formula & symmetry & theory & result \\
\hline
Ga2HfO3 & Pc & r2SCAN & net magnetic moment 0.00 μB per atom \\
Fe-Rh-Al compound FeRhAl$_{2}$ & P4/mmm, No. 123 & r2SCAN & shear modulus 85 GPa; Young's modulus 218 GPa \\
Fe2PdS4 & C2/m & r2SCAN+rVV10 & density 5.04 g/cm³; energy above competing phases 110 meV/atom; cohesive energy 4.22 eV/atom; states at Fermi level 0.49 per eV per atom \\
AsNbS$_{5}$ & P$\bar{1}$, No. 2 & r2SCAN+rVV10 & density 3.41 g/cm³; energy above competing phases 61 meV/atom; cohesive energy 4.16 eV/atom \\